Relaxed structures from a DFT study of Pt at the coincidence interface of Cu(111) with Ta-terminated WC-type TaN(0001)

They can include metastable forms and reference structures, such as a clean host or a free molecule. Learned potentials proposed many of the starting structures, and made any amorphous part.

A periodic cell (Cu83N27PtTa36), relaxed in r2SCAN with the first 30 atoms held:
147
Lattice="7.5849 4.3791 0 -7.5849 4.3791 0 0 0 25.7241" pbc="T T T"
N 2.486 1.462 21.23
N -0.05 2.927 21.23
N 5.007 2.927 21.23
N -2.579 4.377 21.23
N 2.478 4.377 21.23
N 7.535 4.377 21.23
N -0.042 5.841 21.23
N 5.015 5.841 21.23
N 2.478 7.306 21.23
Ta -0.865 1.463 22.699
Ta -3.431 2.9 22.699
Ta 1.626 2.899 22.699
Ta -5.96 4.403 22.699
Ta -0.904 4.404 22.699
Ta 4.153 4.404 22.699
Ta -3.393 5.842 22.699
Ta 1.664 5.842 22.699
Ta -0.902 7.279 22.699
Cu -1.906 1.466 25.014
Cu 0.795 1.462 24.975
Cu -5.442 3.501 25.014
Cu -0.385 3.5 25.014
Cu 4.672 3.501 25.014
Cu -2.908 3.8 25.014
Cu 2.149 3.8 25.014
Cu -4.434 5.844 25.014
Cu -1.733 5.841 24.975
Cu 0.622 5.845 25.014
Cu 3.324 5.841 24.975
Cu -0.38 8.179 25.014
Cu -0.475 0.793 1.359
Cu -4.213 2.938 1.361
Cu -1.726 2.944 1.355
Cu 0.844 2.939 1.36
Cu 3.331 2.944 1.355
Cu -5.543 5.101 1.365
Cu -0.487 5.102 1.365
Cu 4.57 5.102 1.364
Cu -3.005 5.172 1.36
Cu 2.053 5.173 1.36
Cu -1.685 7.317 1.362
Cu 0.802 7.323 1.355
Cu -2.979 2.226 3.424
Cu -0.45 2.241 3.42
Cu 2.078 2.227 3.422
Cu -6.786 4.421 3.424
Cu -4.248 4.422 3.42
Cu -1.729 4.421 3.423
Cu 0.809 4.424 3.418
Cu 3.328 4.421 3.422
Cu 5.866 4.423 3.417
Cu -2.98 6.619 3.422
Cu -0.45 6.605 3.425
Cu 2.076 6.62 3.423
Cu -1.706 1.523 5.478
Cu 0.818 1.522 5.48
Cu -5.508 3.714 5.485
Cu -2.979 3.708 5.484
Cu -0.449 3.715 5.479
Cu 2.079 3.71 5.482
Cu 4.608 3.714 5.479
Cu -4.239 5.9 5.48
Cu -1.712 5.899 5.483
Cu 0.819 5.901 5.485
Cu 3.344 5.899 5.481
Cu -0.45 8.087 5.484
Cu -0.432 0.802 7.537
Cu -4.243 2.998 7.539
Cu -1.702 3.003 7.543
Cu 0.816 3.003 7.539
Cu 3.353 2.998 7.541
Cu -5.495 5.197 7.547
Cu -2.969 5.182 7.54
Cu -0.438 5.195 7.549
Cu 2.091 5.181 7.545
Cu 4.626 5.198 7.534
Cu -1.715 7.378 7.541
Cu 0.82 7.378 7.552
Cu -0.443 2.247 9.589
Cu -2.98 2.318 9.592
Cu 2.071 2.323 9.605
Cu -6.721 4.479 9.613
Cu -4.225 4.468 9.602
Cu -1.678 4.479 9.608
Cu 0.822 4.48 9.612
Cu 3.414 4.487 9.587
Cu 5.901 4.476 9.599
Cu -2.977 6.624 9.601
Cu 2.08 6.627 9.602
Cu -0.47 6.698 9.61
Cu -1.824 1.567 11.659
Cu 0.828 1.563 11.727
Cu -5.424 3.644 11.656
Cu -0.396 3.611 11.652
Cu 4.771 3.612 11.67
Cu -2.898 3.879 11.721
Cu -4.372 5.908 11.666
Cu -1.717 5.912 11.739
Cu 0.634 5.999 11.687
Cu 3.426 6.062 11.731
Cu -0.353 8.282 11.728
Pt 2.196 3.954 11.821
Ta -0.875 1.441 14.019
Ta -3.425 2.905 14.032
Ta 1.61 2.866 14.035
Ta -5.971 4.387 14.02
Ta -0.91 4.4 14.014
Ta 4.156 4.394 14.014
Ta -3.393 5.83 14.015
Ta 1.656 5.835 14.014
Ta -0.902 7.278 14.022
N 2.484 1.45 15.496
N -0.057 2.917 15.495
N 5.004 2.923 15.486
N -2.578 4.375 15.491
N 2.473 4.367 15.479
N 7.53 4.368 15.492
N -0.042 5.836 15.486
N 5.01 5.835 15.488
N 2.477 7.297 15.488
Ta -0.894 1.456 16.914
Ta -3.42 2.917 16.915
Ta 1.635 2.915 16.917
Ta -5.948 4.374 16.914
Ta -0.891 4.376 16.912
Ta 4.164 4.375 16.91
Ta -3.421 5.837 16.912
Ta 1.636 5.835 16.91
Ta -0.892 7.296 16.914
N 2.481 1.457 18.361
N -0.05 2.919 18.361
N 5.007 2.918 18.359
N -2.577 4.378 18.36
N 2.48 4.378 18.358
N 7.536 4.377 18.361
N -0.048 5.837 18.359
N 5.008 5.837 18.36
N 2.479 7.297 18.36
Ta -0.891 1.46 19.807
Ta -3.419 2.92 19.807
Ta 1.638 2.92 19.807
Ta -5.947 4.379 19.807
Ta -0.891 4.379 19.807
Ta 4.166 4.379 19.806
Ta -3.42 5.839 19.807
Ta 1.637 5.839 19.806
Ta -0.891 7.299 19.807

A periodic cell (Cu83N27PtTa36), relaxed in r2SCAN with the first 30 atoms held:
147
Lattice="7.5849 4.3791 0 -7.5849 4.3791 0 0 0 25.7241" pbc="T T T"
N 2.486 1.462 21.23
N -0.05 2.927 21.23
N 5.007 2.927 21.23
N -2.579 4.377 21.23
N 2.478 4.377 21.23
N 7.535 4.377 21.23
N -0.042 5.841 21.23
N 5.015 5.841 21.23
N 2.478 7.306 21.23
Ta -0.865 1.463 22.699
Ta -3.431 2.9 22.699
Ta 1.626 2.899 22.699
Ta -5.96 4.403 22.699
Ta -0.904 4.404 22.699
Ta 4.153 4.404 22.699
Ta -3.393 5.842 22.699
Ta 1.664 5.842 22.699
Ta -0.902 7.279 22.699
Cu -1.906 1.466 25.014
Cu 0.795 1.462 24.975
Cu -5.442 3.501 25.014
Cu -0.385 3.5 25.014
Cu 4.672 3.501 25.014
Cu -2.908 3.8 25.014
Cu 2.149 3.8 25.014
Cu -4.434 5.844 25.014
Cu -1.733 5.841 24.975
Cu 0.622 5.845 25.014
Cu 3.324 5.841 24.975
Cu -0.38 8.179 25.014
Cu -0.42 0.771 1.36
Cu -4.16 2.914 1.353
Cu -1.674 2.921 1.354
Cu 0.896 2.914 1.354
Cu 3.384 2.921 1.353
Cu -5.487 5.076 1.363
Cu -2.949 5.149 1.361
Cu -0.431 5.076 1.364
Cu 2.108 5.149 1.362
Cu 4.625 5.076 1.364
Cu -1.631 7.294 1.354
Cu 0.855 7.299 1.353
Cu -2.881 2.182 3.418
Cu -0.352 2.199 3.419
Cu 2.178 2.183 3.415
Cu -6.683 4.378 3.416
Cu -4.145 4.378 3.414
Cu -1.628 4.377 3.422
Cu 0.909 4.378 3.414
Cu 3.428 4.377 3.421
Cu 5.968 4.381 3.412
Cu -2.877 6.577 3.417
Cu -0.35 6.561 3.417
Cu 2.177 6.577 3.419
Cu -1.564 1.461 5.478
Cu 0.964 1.46 5.471
Cu -2.83 3.645 5.48
Cu 2.225 3.648 5.477
Cu -5.357 3.652 5.473
Cu -0.303 3.651 5.479
Cu 4.757 3.655 5.47
Cu -4.09 5.84 5.471
Cu -1.564 5.837 5.476
Cu 0.965 5.835 5.479
Cu 3.49 5.835 5.478
Cu -0.297 8.029 5.469
Cu -0.244 0.728 7.533
Cu -4.051 2.914 7.526
Cu -1.513 2.921 7.55
Cu 1.009 2.921 7.526
Cu 3.552 2.928 7.527
Cu -5.301 5.111 7.528
Cu -2.775 5.103 7.535
Cu -0.248 5.108 7.545
Cu 2.285 5.101 7.548
Cu 4.811 5.113 7.543
Cu -1.506 7.305 7.508
Cu 1.019 7.296 7.532
Cu -2.691 6.57 9.55
Cu -2.762 2.218 9.587
Cu -0.195 2.176 9.597
Cu 2.328 2.218 9.551
Cu -3.989 4.35 9.582
Cu -6.495 4.364 9.591
Cu -1.444 4.383 9.629
Cu 1.07 4.358 9.602
Cu 3.625 4.378 9.631
Cu 6.128 4.369 9.59
Cu 2.327 6.546 9.606
Cu -0.221 6.595 9.575
Cu -3.922 5.859 11.489
Cu -1.544 1.469 11.566
Cu 0.975 5.842 11.57
Cu -5.106 3.524 11.748
Cu -0.107 3.602 11.73
Cu 4.994 3.564 11.739
Cu -1.406 5.848 11.744
Cu 3.66 5.845 11.748
Cu -0.101 8.083 11.722
Pt 1.209 1.469 11.796
Cu -2.606 3.755 11.754
Cu 2.464 3.791 11.757
Ta -0.895 1.457 14.006
Ta -3.46 2.907 14.037
Ta 1.568 2.925 14.033
Ta -6.013 4.374 14.034
Ta -0.942 4.396 14.041
Ta 4.126 4.389 14.034
Ta -3.427 5.838 13.982
Ta 1.638 5.839 14.004
Ta -0.941 7.284 14.039
N 2.45 1.46 15.48
N -0.079 2.928 15.5
N 4.977 2.92 15.49
N -2.608 4.379 15.49
N 2.456 4.379 15.493
N 7.506 4.372 15.5
N -0.07 5.84 15.493
N 4.989 5.839 15.491
N 2.456 7.3 15.494
Ta -0.913 1.46 16.914
Ta -3.439 2.92 16.918
Ta 1.617 2.92 16.917
Ta -5.968 4.379 16.917
Ta -0.912 4.381 16.92
Ta 4.146 4.379 16.917
Ta -3.443 5.84 16.906
Ta 1.617 5.84 16.913
Ta -0.912 7.298 16.919
N 2.468 1.461 18.359
N -0.063 2.92 18.362
N 4.992 2.919 18.361
N -2.593 4.382 18.361
N 2.466 4.381 18.362
N 7.522 4.381 18.362
N -0.06 5.84 18.363
N 4.996 5.84 18.362
N 2.466 7.299 18.362
Ta -0.898 1.461 19.808
Ta -3.426 2.922 19.808
Ta 1.631 2.921 19.808
Ta -5.954 4.38 19.808
Ta -0.898 4.381 19.809
Ta 4.159 4.38 19.808
Ta -3.427 5.841 19.806
Ta 1.63 5.84 19.808
Ta -0.898 7.301 19.808

A periodic cell (Cu83N27PtTa36), relaxed in r2SCAN with the first 30 atoms held:
147
Lattice="7.5849 4.3791 0 -7.5849 4.3791 0 0 0 25.7241" pbc="T T T"
N 2.486 1.462 21.23
N -0.05 2.927 21.23
N 5.007 2.927 21.23
N -2.579 4.377 21.23
N 2.478 4.377 21.23
N 7.535 4.377 21.23
N -0.042 5.841 21.23
N 5.015 5.841 21.23
N 2.478 7.306 21.23
Ta -0.865 1.463 22.699
Ta -3.431 2.9 22.699
Ta 1.626 2.899 22.699
Ta -5.96 4.403 22.699
Ta -0.904 4.404 22.699
Ta 4.153 4.404 22.699
Ta -3.393 5.842 22.699
Ta 1.664 5.842 22.699
Ta -0.902 7.279 22.699
Cu -1.906 1.466 25.014
Cu 0.795 1.462 24.975
Cu -5.442 3.501 25.014
Cu -0.385 3.5 25.014
Cu 4.672 3.501 25.014
Cu -2.908 3.8 25.014
Cu 2.149 3.8 25.014
Cu -4.434 5.844 25.014
Cu -1.733 5.841 24.975
Cu 0.622 5.845 25.014
Cu 3.324 5.841 24.975
Cu -0.38 8.179 25.014
Cu -0.478 0.77 1.363
Cu -4.214 2.914 1.359
Cu -1.727 2.921 1.355
Cu 0.842 2.917 1.361
Cu 3.33 2.921 1.355
Cu -5.545 5.079 1.361
Cu -3.004 5.149 1.36
Cu -0.486 5.078 1.364
Cu 2.05 5.149 1.363
Cu 4.57 5.077 1.363
Cu -1.685 7.295 1.362
Cu 0.802 7.301 1.356
Cu -2.983 2.182 3.419
Cu -0.456 2.2 3.423
Cu 2.074 2.183 3.421
Cu -6.788 4.38 3.421
Cu -4.251 4.38 3.414
Cu -1.731 4.379 3.422
Cu 0.806 4.381 3.424
Cu 3.325 4.377 3.425
Cu 5.862 4.38 3.424
Cu -2.982 6.577 3.419
Cu -0.451 6.563 3.423
Cu 2.074 6.576 3.421
Cu -1.718 1.463 5.482
Cu 0.808 1.464 5.48
Cu -2.981 3.647 5.476
Cu 2.073 3.645 5.487
Cu 4.603 3.648 5.483
Cu -5.512 3.653 5.476
Cu -0.456 3.656 5.486
Cu -4.241 5.841 5.474
Cu -1.712 5.842 5.48
Cu 0.819 5.841 5.486
Cu 3.34 5.835 5.48
Cu -0.45 8.03 5.484
Cu -0.454 0.73 7.541
Cu -4.249 2.897 7.517
Cu -1.711 2.921 7.549
Cu 0.803 2.925 7.549
Cu 3.342 2.921 7.55
Cu -5.521 5.128 7.518
Cu -2.954 5.114 7.519
Cu -0.438 5.118 7.548
Cu 2.082 5.097 7.55
Cu 4.612 5.105 7.54
Cu -1.712 7.305 7.541
Cu 0.815 7.297 7.55
Cu -2.975 2.171 9.606
Cu -0.461 2.158 9.619
Cu 2.04 2.243 9.628
Cu -6.787 4.385 9.609
Pt -4.241 4.377 9.636
Cu -1.646 4.385 9.63
Cu 0.816 4.377 9.625
Cu 3.377 4.385 9.619
Cu 5.873 4.377 9.617
Cu 2.051 6.507 9.631
Cu -2.966 6.58 9.61
Cu -0.472 6.593 9.617
Cu -1.868 1.448 11.689
Cu 0.798 1.446 11.743
Cu -0.342 3.5 11.71
Cu 4.696 3.52 11.701
Cu -2.854 3.795 11.747
Cu 2.162 3.813 11.708
Cu 0.632 5.822 11.7
Cu 3.363 5.834 11.744
Cu -4.434 5.866 11.742
Cu -1.719 5.858 11.744
Cu -0.374 8.163 11.698
Cu -5.43 3.473 11.751
Ta -0.863 1.463 14.014
Ta -3.434 2.897 14.03
Ta 1.628 2.899 14.019
Ta -5.96 4.407 14.03
Ta -0.904 4.402 14.02
Ta 4.153 4.403 14.016
Ta -3.387 5.84 14.03
Ta 1.665 5.843 14.018
Ta -0.902 7.279 14.015
N 2.488 1.463 15.492
N -0.05 2.927 15.487
N 5.008 2.926 15.489
N -2.577 4.375 15.493
N 2.478 4.377 15.487
N 7.535 4.378 15.489
N -0.041 5.841 15.487
N 5.014 5.841 15.489
N 2.477 7.307 15.492
Ta -0.89 1.462 16.912
Ta -3.418 2.922 16.915
Ta 1.639 2.923 16.913
Ta -5.946 4.381 16.915
Ta -0.889 4.381 16.913
Ta 4.167 4.381 16.912
Ta -3.418 5.841 16.915
Ta 1.638 5.841 16.912
Ta -0.889 7.301 16.912
N 2.482 1.463 18.361
N -0.047 2.922 18.359
N 5.01 2.923 18.36
N -2.575 4.381 18.361
N 2.481 4.381 18.359
N 7.537 4.381 18.36
N -0.047 5.841 18.359
N 5.01 5.841 18.36
N 2.481 7.301 18.361
Ta -0.89 1.462 19.807
Ta -3.418 2.922 19.807
Ta 1.638 2.922 19.807
Ta -5.946 4.381 19.807
Ta -0.89 4.381 19.807
Ta 4.167 4.381 19.807
Ta -3.419 5.841 19.807
Ta 1.638 5.841 19.807
Ta -0.89 7.301 19.807

A periodic cell (Cu83N27PtTa36), relaxed in r2SCAN with the first 30 atoms held:
147
Lattice="7.5849 4.3791 0 -7.5849 4.3791 0 0 0 25.7241" pbc="T T T"
N 2.486 1.462 21.23
N -0.05 2.927 21.23
N 5.007 2.927 21.23
N -2.579 4.377 21.23
N 2.478 4.377 21.23
N 7.535 4.377 21.23
N -0.042 5.841 21.23
N 5.015 5.841 21.23
N 2.478 7.306 21.23
Ta -0.865 1.463 22.699
Ta -3.431 2.9 22.699
Ta 1.626 2.899 22.699
Ta -5.96 4.403 22.699
Ta -0.904 4.404 22.699
Ta 4.153 4.404 22.699
Ta -3.393 5.842 22.699
Ta 1.664 5.842 22.699
Ta -0.902 7.279 22.699
Cu -1.906 1.466 25.014
Cu 0.795 1.462 24.975
Cu -5.442 3.501 25.014
Cu -0.385 3.5 25.014
Cu 4.672 3.501 25.014
Cu -2.908 3.8 25.014
Cu 2.149 3.8 25.014
Cu -4.434 5.844 25.014
Cu -1.733 5.841 24.975
Cu 0.622 5.845 25.014
Cu 3.324 5.841 24.975
Cu -0.38 8.179 25.014
Cu -0.494 0.768 1.362
Cu -4.23 2.913 1.363
Cu -1.744 2.92 1.356
Cu 0.826 2.914 1.36
Cu 3.314 2.921 1.353
Cu -5.561 5.076 1.36
Cu -3.023 5.148 1.361
Cu -0.505 5.078 1.362
Cu 2.034 5.147 1.361
Cu 4.553 5.079 1.363
Cu -1.702 7.292 1.363
Cu 0.784 7.298 1.357
Cu -3.011 2.181 3.428
Cu -0.485 2.196 3.42
Cu 2.046 2.181 3.418
Cu -6.817 4.375 3.421
Cu -4.282 4.377 3.417
Cu -1.764 4.378 3.423
Cu 0.775 4.378 3.415
Cu 3.297 4.377 3.421
Cu 5.835 4.379 3.42
Cu -3.012 6.576 3.42
Cu -0.483 6.56 3.428
Cu 2.045 6.572 3.424
Cu -1.751 1.46 5.484
Cu 0.77 1.457 5.475
Cu -5.551 3.644 5.482
Cu -3.028 3.646 5.486
Cu 2.034 3.647 5.474
Cu -0.501 3.654 5.475
Cu 4.568 3.653 5.481
Cu -4.281 5.836 5.473
Cu -1.761 5.84 5.484
Cu 0.774 5.833 5.483
Cu 3.301 5.833 5.486
Cu -0.49 8.024 5.486
Cu -0.497 0.717 7.544
Cu -1.771 2.919 7.548
Cu 0.731 2.933 7.508
Cu 3.313 2.926 7.518
Cu -5.55 5.091 7.517
Cu -3.023 5.097 7.547
Cu -0.503 5.118 7.541
Cu 2.034 5.099 7.547
Cu 4.567 5.117 7.546
Cu -1.764 7.299 7.547
Cu 0.765 7.284 7.549
Cu -4.299 2.91 7.551
Cu -0.562 2.145 9.617
Cu -3.054 2.211 9.622
Pt 1.997 2.215 9.62
Cu -6.809 4.339 9.609
Cu -4.285 4.347 9.631
Cu -1.739 4.38 9.613
Cu 0.732 4.422 9.621
Cu 3.344 4.412 9.621
Cu 5.815 4.371 9.622
Cu -3.011 6.524 9.619
Cu 2.012 6.529 9.622
Cu -0.531 6.588 9.62
Cu -1.94 1.45 11.716
Cu -5.492 3.497 11.699
Cu -0.428 3.51 11.686
Cu 4.626 3.501 11.695
Cu -2.951 3.797 11.696
Cu 2.097 3.835 11.717
Cu -1.775 5.84 11.748
Cu 0.578 5.846 11.718
Cu 3.297 5.858 11.745
Cu -0.443 8.171 11.688
Cu 0.732 1.454 11.773
Cu -4.482 5.823 11.779
Ta -0.866 1.462 14.024
Ta -3.429 2.899 14.02
Ta 1.63 2.894 14.02
Ta -5.954 4.406 14.024
Ta -0.897 4.405 14.017
Ta 4.158 4.406 14.018
Ta -3.385 5.839 14.037
Ta 1.663 5.839 14.018
Ta -0.899 7.278 14.019
N 2.491 1.461 15.492
N -0.047 2.926 15.488
N 5.01 2.928 15.492
N -2.574 4.375 15.493
N 2.48 4.376 15.487
N 7.537 4.377 15.49
N -0.039 5.841 15.487
N 5.015 5.842 15.49
N 2.481 7.306 15.489
Ta -0.888 1.462 16.913
Ta -3.416 2.922 16.913
Ta 1.641 2.922 16.913
Ta -5.944 4.381 16.914
Ta -0.887 4.38 16.913
Ta 4.169 4.381 16.913
Ta -3.416 5.841 16.917
Ta 1.64 5.841 16.912
Ta -0.887 7.301 16.913
N 2.483 1.462 18.361
N -0.046 2.922 18.36
N 5.011 2.923 18.361
N -2.574 4.38 18.361
N 2.482 4.381 18.359
N 7.539 4.381 18.36
N -0.045 5.841 18.36
N 5.011 5.841 18.36
N 2.482 7.301 18.36
Ta -0.89 1.462 19.807
Ta -3.417 2.922 19.807
Ta 1.639 2.922 19.807
Ta -5.946 4.381 19.807
Ta -0.889 4.381 19.807
Ta 4.168 4.381 19.807
Ta -3.418 5.841 19.808
Ta 1.638 5.841 19.807
Ta -0.889 7.301 19.807

A periodic cell (Cu84N27PtTa36), relaxed in r2SCAN with the first 30 atoms held:
148
Lattice="7.5849 4.3791 0 -7.5849 4.3791 0 0 0 25.7241" pbc="T T T"
N 2.486 1.462 21.23
N -0.05 2.927 21.23
N 5.007 2.927 21.23
N -2.579 4.377 21.23
N 2.478 4.377 21.23
N 7.535 4.377 21.23
N -0.042 5.841 21.23
N 5.015 5.841 21.23
N 2.478 7.306 21.23
Ta -0.865 1.463 22.699
Ta -3.431 2.9 22.699
Ta 1.626 2.899 22.699
Ta -5.96 4.403 22.699
Ta -0.904 4.404 22.699
Ta 4.153 4.404 22.699
Ta -3.393 5.842 22.699
Ta 1.664 5.842 22.699
Ta -0.902 7.279 22.699
Cu -1.906 1.466 25.014
Cu 0.795 1.462 24.975
Cu -5.442 3.501 25.014
Cu -0.385 3.5 25.014
Cu 4.672 3.501 25.014
Cu -2.908 3.8 25.014
Cu 2.149 3.8 25.014
Cu -4.434 5.844 25.014
Cu -1.733 5.841 24.975
Cu 0.622 5.845 25.014
Cu 3.324 5.841 24.975
Cu -0.38 8.179 25.014
Cu -0.451 0.78 1.347
Cu -4.189 2.922 1.346
Cu -1.702 2.928 1.342
Cu 0.869 2.925 1.345
Cu 3.355 2.93 1.338
Cu -2.983 5.158 1.349
Cu 2.077 5.16 1.349
Cu -1.659 7.3 1.347
Cu 0.825 7.308 1.343
Cu -5.52 5.085 1.353
Cu -0.464 5.085 1.351
Cu 4.596 5.085 1.35
Cu -2.935 2.197 3.395
Cu -0.404 2.214 3.392
Cu 2.125 2.201 3.392
Cu -6.741 4.391 3.402
Cu -4.207 4.394 3.397
Cu -1.686 4.392 3.396
Cu 0.857 4.4 3.392
Cu 3.378 4.395 3.394
Cu 5.915 4.392 3.39
Cu -2.937 6.59 3.394
Cu -0.405 6.574 3.402
Cu 2.122 6.594 3.404
Cu -1.642 1.478 5.433
Cu 0.887 1.484 5.434
Cu -2.92 3.67 5.441
Cu -0.379 3.679 5.431
Cu 2.156 3.682 5.436
Cu 4.68 3.668 5.439
Cu -4.18 5.862 5.446
Cu -1.651 5.856 5.441
Cu 3.412 5.861 5.446
Cu -5.448 3.675 5.463
Cu 0.888 5.866 5.461
Cu -0.382 8.041 5.453
Cu -0.335 0.751 7.469
Cu -4.162 2.944 7.497
Cu -1.618 2.953 7.454
Cu 0.938 2.968 7.455
Cu 3.448 2.951 7.497
Cu -5.415 5.142 7.517
Cu -2.901 5.139 7.487
Cu 2.185 5.143 7.515
Cu 4.702 5.12 7.477
Cu -0.359 5.151 7.492
Cu -1.615 7.308 7.499
Cu 0.908 7.329 7.551
Cu -0.267 2.256 9.42
Cu -2.85 2.187 9.468
Cu -1.631 4.428 9.492
Cu 0.888 4.443 9.516
Cu 6.02 4.42 9.484
Cu 2.24 2.231 9.558
Cu -6.594 4.439 9.619
Cu -4.11 4.371 9.552
Cu 3.464 4.384 9.596
Cu -2.861 6.609 9.57
Cu -0.367 6.65 9.624
Cu 2.19 6.555 9.606
Cu -1.294 1.523 11.412
Cu -0.493 3.754 11.529
Cu -2.84 3.412 11.557
Cu 1.045 1.981 11.656
Cu 3.516 2.767 11.72
Cu 5.641 3.582 11.744
Cu 4.088 5.511 11.7
Cu -2.2 5.595 11.725
Cu -4.69 4.947 11.82
Pt 1.873 4.492 11.864
Cu 0.043 6.151 11.927
Cu 2.316 7.109 11.928
Cu 0.309 8.515 11.894
Ta -0.905 1.439 13.975
Ta -3.448 2.908 14.018
Ta 1.608 2.9 14.028
Ta -0.916 4.4 14.003
Ta 4.135 4.365 14.027
Ta -3.426 5.836 14.048
Ta -5.956 4.369 14.074
Ta 1.599 5.854 14.088
Ta -0.91 7.305 14.068
N 2.471 1.459 15.508
N -0.064 2.915 15.48
N 4.988 2.92 15.509
N -2.589 4.376 15.493
N 2.46 4.373 15.499
N 7.519 4.38 15.505
N -0.069 5.84 15.517
N 4.991 5.832 15.48
N 2.47 7.3 15.52
Ta -0.904 1.46 16.908
Ta -3.427 2.917 16.918
Ta 1.624 2.918 16.92
Ta -5.959 4.381 16.934
Ta -0.903 4.375 16.915
Ta 4.154 4.379 16.92
Ta -3.43 5.837 16.926
Ta 1.626 5.837 16.938
Ta -0.904 7.299 16.933
N 2.473 1.461 18.37
N -0.058 2.919 18.361
N 4.999 2.921 18.37
N -2.583 4.378 18.365
N 2.473 4.377 18.368
N 7.527 4.383 18.369
N -0.058 5.837 18.371
N 5.002 5.84 18.362
N 2.475 7.3 18.372
Ta -0.895 1.461 19.808
Ta -3.422 2.921 19.81
Ta 1.634 2.921 19.81
Ta -5.951 4.38 19.814
Ta -0.894 4.379 19.81
Ta 4.163 4.38 19.811
Ta -3.423 5.84 19.812
Ta 1.633 5.84 19.814
Ta -0.894 7.3 19.813

A periodic cell (Cu84N27PtTa36), relaxed in r2SCAN with the first 30 atoms held:
148
Lattice="7.5849 4.3791 0 -7.5849 4.3791 0 0 0 25.7241" pbc="T T T"
N 2.486 1.462 21.23
N -0.05 2.927 21.23
N 5.007 2.927 21.23
N -2.579 4.377 21.23
N 2.478 4.377 21.23
N 7.535 4.377 21.23
N -0.042 5.841 21.23
N 5.015 5.841 21.23
N 2.478 7.306 21.23
Ta -0.865 1.463 22.699
Ta -3.431 2.9 22.699
Ta 1.626 2.899 22.699
Ta -5.96 4.403 22.699
Ta -0.904 4.404 22.699
Ta 4.153 4.404 22.699
Ta -3.393 5.842 22.699
Ta 1.664 5.842 22.699
Ta -0.902 7.279 22.699
Cu -1.906 1.466 25.014
Cu 0.795 1.462 24.975
Cu -5.442 3.501 25.014
Cu -0.385 3.5 25.014
Cu 4.672 3.501 25.014
Cu -2.908 3.8 25.014
Cu 2.149 3.8 25.014
Cu -4.434 5.844 25.014
Cu -1.733 5.841 24.975
Cu 0.622 5.845 25.014
Cu 3.324 5.841 24.975
Cu -0.38 8.179 25.014
Cu -0.483 0.75 1.348
Cu -4.215 2.898 1.349
Cu -1.73 2.903 1.339
Cu 0.842 2.893 1.347
Cu 3.327 2.903 1.345
Cu -5.548 5.059 1.348
Cu -0.489 5.056 1.347
Cu 2.048 5.132 1.349
Cu 4.564 5.059 1.348
Cu -1.688 7.274 1.347
Cu 0.799 7.281 1.341
Cu -3.009 5.133 1.351
Cu 2.073 2.146 3.403
Cu -2.986 2.151 3.396
Cu -0.461 2.156 3.39
Cu -6.794 4.341 3.393
Cu -1.734 4.342 3.395
Cu 0.805 4.339 3.389
Cu 3.319 4.345 3.402
Cu 5.851 4.343 3.393
Cu -4.254 4.352 3.396
Cu -2.988 6.544 3.404
Cu -0.459 6.524 3.39
Cu 2.071 6.545 3.395
Cu -1.73 1.407 5.443
Cu 0.806 1.402 5.44
Cu -5.51 3.608 5.439
Cu -2.985 3.606 5.447
Cu -0.455 3.582 5.429
Cu -1.724 5.785 5.439
Cu 0.811 5.78 5.425
Cu 3.333 5.796 5.443
Cu -0.466 7.974 5.432
Cu 2.072 3.591 5.458
Cu 4.586 3.604 5.461
Cu -4.244 5.797 5.467
Cu -0.454 5.001 7.442
Cu 0.816 7.226 7.443
Cu -0.468 0.667 7.473
Cu -1.721 2.849 7.497
Cu 0.813 2.836 7.501
Cu -4.232 2.871 7.491
Cu -2.976 5.05 7.523
Cu 2.089 5.038 7.485
Cu -5.506 5.059 7.499
Cu 4.586 5.055 7.511
Cu -1.738 7.226 7.477
Cu 3.337 2.856 7.565
Cu -0.454 6.399 9.396
Cu -6.806 4.291 9.459
Cu 0.852 4.312 9.498
Cu 5.862 4.274 9.495
Cu 2.115 6.506 9.482
Cu -2.962 2.122 9.593
Cu -0.477 2.132 9.564
Cu 2.03 2.144 9.624
Cu -4.285 4.322 9.556
Cu -1.726 4.26 9.571
Cu 3.395 4.316 9.632
Cu -2.984 6.433 9.639
Cu -0.556 7.617 11.386
Cu 0.985 5.815 11.499
Cu -5.688 3.638 11.557
Cu -1.755 2.861 11.749
Cu -1.295 5.389 11.672
Cu 3.424 6.353 11.724
Pt 0.224 1.084 11.804
Cu 0.451 3.547 11.758
Cu -3.415 4.434 11.814
Cu 5.295 4.983 11.753
Cu 2.581 1.726 11.918
Cu 4.718 2.755 11.926
Cu 2.721 4.133 11.918
Ta -3.421 2.929 14.045
Ta -5.926 4.427 14.017
Ta -0.897 4.395 14.031
Ta 1.656 5.842 13.996
Ta -0.902 7.312 13.969
Ta -0.909 1.503 14.057
Ta 1.638 2.934 14.063
Ta 4.163 4.387 14.069
Ta -3.415 5.848 14.08
N 2.485 1.47 15.516
N -0.054 2.935 15.513
N 5.016 2.933 15.504
N -2.574 4.387 15.512
N 2.477 4.39 15.504
N 7.537 4.399 15.479
N -0.048 5.855 15.475
N 5 5.852 15.52
N 2.479 7.311 15.488
Ta -0.892 1.469 16.929
Ta -3.422 2.93 16.927
Ta 1.637 2.93 16.931
Ta -5.949 4.388 16.917
Ta -0.889 4.392 16.922
Ta 4.165 4.389 16.932
Ta -3.416 5.849 16.935
Ta 1.635 5.852 16.911
Ta -0.887 7.31 16.906
N 2.479 1.466 18.37
N -0.048 2.929 18.37
N 5.013 2.928 18.368
N -2.575 4.386 18.371
N 2.478 4.389 18.368
N 7.537 4.384 18.363
N -0.047 5.85 18.361
N 5.008 5.847 18.372
N 2.478 7.306 18.364
Ta -0.89 1.464 19.812
Ta -3.419 2.925 19.812
Ta 1.638 2.925 19.813
Ta -5.947 4.383 19.81
Ta -0.89 4.385 19.811
Ta 4.167 4.384 19.813
Ta -3.419 5.844 19.814
Ta 1.637 5.844 19.809
Ta -0.889 7.304 19.808
